Simulation summary

SrNi2Sb2 (I4/mmm) by r²SCAN → cell volume per atom 21.3 Å³ per atom
orthorhombic BaLa2Te4 (Pnma, #62) by r²SCAN → cell volume per atom 38.4 Å³ per atom